At the ωB97M-V//ωB97X-D3(BJ) level, the gas-phase dissociative electron attachment e⁻ + La(NEtMe)2(OH) → La(NEtMe)(OH) + NEtMe⁻ (remark: not checked against measurements) shows a 0 K thermochemical limit for the reaction of 2.87 eV.

According to LAK on r2SCAN geometries, an O atom (bonded to 3 Ga; 3.01 Å from the defect) at interstitial H (charge +1; as a hydroxyl; nearest metals Ga at 2.4 Å, Ga at 2.4 Å, Ga at 2.4 Å, Ga at 2.5 Å and Ga at 2.9 Å) in amorphous Ga-Zn oxide (Ga:Zn = 5:1) (remark: such values missed their lab check; a learned potential made the glass) has a C_Q(¹⁷O) of 5.22 MHz.

At the HSE06 on r2SCAN geometries level, an In atom (with a share of the trapped electrons; neighbours O at 2.09, 2.11, 2.17, 2.29 and 2.49 Å; nearest metal In at 2.72 Å; 2.26 Å from the defect) at an O vacancy holding one H (charge -1; as H on metal; the missing O was bonded to 2 In and 2 Zn; nearest metals In at 1.4 Å, In at 2.3 Å, Zn at 2.4 Å, Zn at 3.1 Å and Zn at 3.1 Å) in amorphous In-Ga-Zn oxide (In:Ga:Zn = 2:1:3) (remark: such values missed their lab check, which had only other elements; a learned potential made the glass; it may ionize in a larger cell; metals trap two of the electrons, and in HSE06 such forms are almost never as stable as charge +1; the sign means little, as η is near 1) shows a ¹¹⁵In quadrupolar coupling constant C_Q of 182 MHz and an EFG asymmetry parameter η of 0.89.

According to r2SCAN meta-GGA, an O atom (bonded to 1 In and 3 Zn; 3.42 Å from the defect) at an O vacancy (charge +2; the missing O was bonded to 2 In and 2 Zn; nearest metals Zn at 2.1 Å, Zn at 2.3 Å, In at 2.4 Å, In at 2.4 Å and Zn at 2.8 Å) in amorphous oxide of In and Zn in the atomic ratio 1:2 (remark: not checked against measurements; a learned potential made the glass; includes a lasting rearrangement of the glass; without the cell's charged background, about 0.2 eV higher per unit of positive charge; with the core hole its sign may differ) has an initial-state chemical shift of the O 1s binding energy from its mean in the defect-free film of -0.26 eV and an O 1s binding energy shift without final-state effects, relative to the same atom in the absence of the defect of -0.19 eV.

According to ωB97M-V/SMD//B3LYP-D4, the first saddle point on the reaction path for Si–O bond breaking by water with H3PO4 assistance in the water-solvated SiO2 model cluster SiF3-OSiF3 (3 further explicit waters, etchant at 1 mol/L, associative path; at this point: Si-O forms) has a Wiberg bond order between the central Si and the leaving O of 0.72, a partial charge on the central Si from IAO population analysis of 2.15 e, a q_IAO(leaving O) of -1.01 e and a WBI(Si–O, forming) of 0.04.

According to DFT (PBEsol), the band of the antisymmetric Si-C stretch of CH3 bonded to Si (mixed with the rock of CH3 bonded to Si; 2 modes per cell) at the reacting site after the step SiMe3(NMe2) → SiMe3* + NMe2* on bare hexagonal La2O3(0001) (1.2 nm² cell) (remark: not checked against measurements; the product may have lower forms) has an I_IR per cell (E ⊥ surface) of 0.2 km/mol.

At the r2SCAN molecular dynamics level, a recoiling Si atom in SiC [P63mc] (4H polytype, on one of the polytype's inequivalent sites, bonded to 4 C, 192-atom cell at 0 K, kicked along [1 -0.61 -0.39 0.7], 33° from pointing at a bonded neighbour, on a line that passes 0.7 Å from the Si atom 3.0 Å ahead, one trajectory after a recoil of 81 eV) shows an E_pot(t = 415.01 fs) − E_pot(perfect crystal) of 24.28 eV.

According to PBEsol ΔSCF on r2SCAN+rVV10 geometries, a C atom (bonded to 3 H and C; one of 6 alike) of intact adsorbed SiH2(NHtBu)2 on adsorbate-free Cu(111) (adsorbate coverage of 0.67 per nm²) (remark: its lab check passed, but had no case like this; the hole is probably overscreened in this small cell; a charge-transfer final state, so the main line may lie higher) has a C 1s core-level binding energy relative to E_F (calibrated against one experimental peak) of 285.38 eV.

According to HSE06 on r2SCAN geometries, interstitially incorporated Ir in amorphous TiO2 (q = +2, E_F = E_g/2 above the VBM, average of the lowest-energy sites of all cells) (remark: not checked against measurements; a learned potential made the glass) has a solution energy relative to a free Ir atom of -5.60 eV.

At the PBEsol on HSE06+D3(BJ) geometries level, an O dangling bond (backed by one Al) (charge -1; 1.7 Å into the amorphous Al2O3 from the interface; nearest its centre are O at 0.0 Å, H at 1.0 Å and Al at 1.8 Å) in a stack of non-crystalline Al2O3 on top of a single WSe2 monolayer (remark: atoms' shifts narrowly missed their lab check; one small model of the interface; includes a wider rearrangement of the stack; a bond of the stack has broken; the defect has rebonded away from its first site) shows a defect-induced initial-state O 1s core-level shift for one atom 0.0 Å from the defect center of 0.01 eV, a defect-induced initial-state Al 2p core-level shift for one atom 1.8 Å from the defect center of 0.31 eV, a defect-induced initial-state Al 2p core-level shift for one atom 2.0 Å from the defect center of -0.17 eV, a defect-induced initial-state O 1s core-level shift for one atom 2.4 Å from the defect center of -0.37 eV, a defect-induced initial-state O 1s binding-energy shift for one atom 2.7 Å from the defect center (3rd highest value among 3 site types at that distance) of -0.76 eV and an initial-state ΔBE(O 1s) due to the defect (single atom, 2nd highest ΔBE of 3 site types 2.7 Å from defect center) of -0.39 eV.

According to rev-vdW-DF2//r2SCAN+rVV10, the reaction TiCl4 → TiCl3* + Cl* (dissociative adsorption) on bare Cu2O(111) (1.24 nm² supercell) (remark: not checked against measurements; other bonds change too) has an E(product) − E(separated reactants) of -2.40 eV.

According to r2SCAN meta-GGA, vacancy-mediated tungsten diffusion in Al1 Mo3 [Pm-3n] (at a Mo lattice site with a paired Mo vacancy, rich limits bounded by the pure elements or by spontaneously forming vacancies, no competing compounds included) (remark: this method missed its lab check; diffusion in real samples may be far faster) has an activation energy of diffusion with equilibrium vacancies, Mo-rich of 6.89 eV and an activation energy of diffusion with equilibrium vacancies, Al-rich of 6.55 eV.

According to r2SCAN on HSE06 geometries, Cr on Al's site in wurtzite AlN [P63mc] (charge 0, spin 3/2, about Cs symmetry, nucleus: Al with 4 N at 1.88 to 1.90 Å, 3.03 Å from the atom with the most spin, mean of 2 alike) (remark: the isotropic part lacks core polarization) has an isotropic ²⁷Al HFCC of 4.28 MHz and an axial part b of the aluminum-27 hyperfine interaction (A∥ = A_iso + 2b) of 0.76 MHz.

At the HSE06 hybrid DFT level, an O vacancy near the interface of Al2O3 on In-terminated InP(001) (0.1 Å into the amorphous Al2O3 from interface 1, the upper cation-terminated (001) face of InP against Al2O3, at a site bonded to 1 Al + 2 In) (remark: one site in one model; includes a wider rearrangement of the stack; not converged with the cell's size; a lower structure may be missing; this method missed its lab check; includes rebonding) shows a 1D configuration coordinate offset ΔQ, charge states +2/0 of 17.1 amu^½ Å.

According to r2SCAN on HSE06 geometries, a complex of iron on the gallium site and fluorine on the nitrogen site in wurtzite gallium nitride (charge +2, spin 5/2, about Cs symmetry, nucleus: Ga with 4 N at 1.93 to 1.96 Å, 3.2 Å from the atom with the most spin, mean of 2 alike, the higher in isotropic coupling's size of 2 such) has a ⁶⁹Ga quadrupolar coupling constant C_Q of -7.30 MHz and an integrated spin magnetization in the atom's Voronoi volume of 0.014 electrons.

At the optB88-vdW//rev-vdW-DF2 level, the reaction Ru(dmbd)(CO)3(g) + 2 CH3CH2OH(g) → Ru(s) + 2 CH3CHO(g) + 2 CH3CCH(g) + 3 HCHO(g) (dmbd: 2,3-dimethylbutadiene) (remark: this method missed its lab check, putting depositions too far uphill) shows an electronic contribution to the reaction energy of 7.14 eV, a thermodynamic driving force as ΔG of reaction at 200 °C, each gas at 1 bar of 3.45 eV, a thermodynamic driving force as ΔG of reaction at 300 °C, each gas at 1 bar of 2.80 eV and a thermodynamic driving force as ΔG of reaction at 400 °C, each gas at 1 bar of 2.16 eV.

According to r2SCAN+rVV10, a single C atom on free-standing single-layer 1H-WSe2 with a monovacancy in the upper Se plane (TS geometry for crossing the membrane) (remark: bonds of the sheet break open) has a computed band gap at Γ for a periodic sheet of 80 atoms of 0.69 eV.

At the r2SCAN+rVV10 level, one Ti adatom on strained Au(111) (ε_xx = ε_yy = +3%) (remark: this method missed its lab check on metal adatoms; functionals disagree on its spin; one such structure, met by chance) shows a ΔE_ads relative to the free atom, after incorporation into or rearrangement of the surface of -5.073 eV.

According to r2SCAN+rVV10 + harmonic transition-state theory on rescaled r2SCAN geometries and vibrations, interstitial carbon diffusion in N3 Ta4 [I4/mmm] (path through substitutional C formed by N kick-out, along the minimum-D direction [001]) (remark: not checked against measurements; a lower path may have been missed) has a log₁₀[D(100 °C)/(m² s⁻¹)] of -67.8, a log₁₀[D(400 °C)/(m² s⁻¹)] of -39.6, a log₁₀[D(800 °C)/(m² s⁻¹)] of -26.6, a diffusion E_a (local Arrhenius slope, 400 °C) of 4.68 eV and a log₁₀[D₀/(m² s⁻¹)] at 400 °C of -4.6.

According to HSE06 + transition-state theory with a kT/h prefactor, a Si dangling bond (backed by three Si, a model of the Pb1 centre) near the interface of SiO2 on (001)-oriented Si (structure model 2) (1.1 Å into the Si from interface 2, total charge +1, reaction: Si-H → H in one of that atom's back bonds) (remark: one path at one site in one model; this method missed its lab check) has a log10 k_−1 (k_−1 in s⁻¹, reverse step, ZPE-corrected) at 125 °C of 8.3 and a log10 k_−1 (k_−1 in s⁻¹, reverse step, ZPE-corrected) at 400 °C of 10.4.

According to HSE06-D3(BJ)//r2SCAN+rVV10, a neutral As atom on Si's site in 4H-SiC(11-20):H surface (1.07 nm² supercell) (remark: its electronic state is in doubt; its k-points omit Γ, so the gap may be too wide) has a computed band gap of the slab model including surface states for As located in the second atomic layer of 0.22 eV, a highest occupied state of the slab with As in the second atomic layer, with respect to vacuum of -1.88 eV, a lowest unoccupied level of the slab with As in the second atomic layer, relative to vacuum of -1.66 eV, a computed gap of the thin slab with its surface states (with As in the third atomic layer) of 0.24 eV, a highest occupied level of the slab (with As in the third atomic layer, relative to vacuum) of -2.08 eV and a lowest unoccupied level of the slab (with As in the third atomic layer, relative to vacuum) of -1.84 eV.

According to optB86b-vdW on r2SCAN geometries, vanadium on the ruthenium site in RuAl (ruthenium aluminide) [Pm-3m] (remark: not checked against measurements) has a defect formation energy of dissolved V, chemical potentials fixed by bulk V and bulk Ru of 0.74 eV.

At the r2SCAN meta-GGA level, an O atom (bonded to 1 In, 1 Ga and 2 Zn at 1.94 to 2.28 Å) in amorphous mixed oxide of indium, gallium and zinc in the atomic proportions 3:1:1 (non-defective cell, melt-quench realization 7) (remark: such values missed their lab check; a learned potential made the glass) shows a C_Q(¹⁷O) of -2.48 MHz and an EFG asymmetry parameter η of 0.49.

According to r2SCAN molecular dynamics, the recoil ejection of Si from the surface of (10-10) surface of β-phase Si3N4, originally clean, then O-substituted (2 N replaced by 3 O, 0.8 per nm²) (0 K, 1.32 nm² cell, one trajectory: Si kicked outward along the normal with 22.26 eV, 3 Si-N and 1 Si-O bonds to the surface, 2.20 Å below the topmost atom) has a potential energy change at 4.44 fs of 2.12 eV, a potential energy change at 9.16 fs of 4.41 eV, a potential energy change at 13.32 fs of 5.78 eV, a potential energy change at 18.73 fs of 8.17 eV, a potential energy change at 23.74 fs of 9.95 eV and a potential energy change at 30.65 fs of 12.57 eV.